[HSE] Ga dangling bond (backed by three N) with added Cl near the interface of SiO2 on the polar faces of GaN, 0.7 Å from the SiO2/Ga-face GaN(0001) interface (interface 1), on the GaN side (remark: one site in one model; a lower structure may be missing; the passivant also bonds to other atoms; the passivant doesn't stay bonded at the defect; the defect moves or rebonds away from this site; this method missed its lab check): ε(+2/0) − E_VBM, GaN = 0.19 eV